Simulation summary

## Ni₃U₃Sb₄ (I4̄3d, #220)
r2SCAN meta-GGA results
energy above the convex hull: 0.0 meV/atom
E_coh per atom: 4.70 eV per atom
ρ: 10.9 g cm⁻³
formation energy per atom including spin-orbit coupling: -0.655 eV per atom

## NbV5Ga2 (Pbam)
r2SCAN meta-GGA results
magnetic moment on the niobium atom: -0.04 μ_B

## CaCu6Au6 (Immm)
r2SCAN meta-GGA results
400–700 nm absorption cross section per volume of a sphere in water in the small-particle limit: 25 μm²/μm³
700–1350 nm absorption cross section per volume of a sphere in water in the small-particle limit: 2.8 μm²/μm³

## ReBiO₄ (Cmcm, #63)
r2SCAN meta-GGA results
formation enthalpy: -1.6 eV per atom

## Cu2AsSeS2 (Cmc21)
r2SCAN meta-GGA results
centre of gravity of the occupied Se 4p states with respect to the Fermi energy: -3.09 eV
S 3p PDOS per atom integrated over occupied states: 4.7
centre of gravity of the occupied S 3p states with respect to the Fermi energy: -4.05 eV

## Ni4CBi2 (I4/mmm)
r2SCAN meta-GGA results
Bader volume averaged over Ni sites: 12.0 Å³
Bader volume averaged over C sites: 8.0 Å³
Bader volume averaged over Bi sites: 24.1 Å³

## Mg₂SbN (P6₃/mmc, #194)
r2SCAN meta-GGA results
DOS(EF) (with SOC): 0.10 per eV per atom

## EuBa (P4/nmm, #129)
r2SCAN meta-GGA results
density of states at the Fermi level: 0.83 per eV per atom

## AlGa₂AgCa (I4̄m2, #119)
r2SCAN meta-GGA results
Ag 4d PDOS per atom integrated over occupied states: 9.7
centre of gravity of the occupied Ag 4d states with respect to the Fermi energy: -5.29 eV
Ga 4s PDOS per atom integrated over occupied states: 1.2
centre of gravity of the occupied Ga 4s states with respect to the Fermi energy: -6.79 eV
Ga 4p PDOS per atom integrated over occupied states: 2.7
centre of gravity of the occupied Ga 4p states with respect to the Fermi energy: -2.64 eV

## Co3Ir2 (R-3m)
r2SCAN meta-GGA results
perceptual lightness L*: 85
CIE a*: 2
CIE b*: 3
chroma in the CIE L*a*b* colour space: 4

## LiBi2MnO6 (R3)
r2SCAN+U results
Néel temperature: 266 K
mean-field transition temperature TMF: 516 K
TCW: 510 K
spin-wave bandwidth: 200 meV

## InIr₂Ca₂Ge₃ (Cm, #8)
r2SCAN meta-GGA results
interband ε2 at 3 eV: 11
interband ε2 at 5 eV: 8.0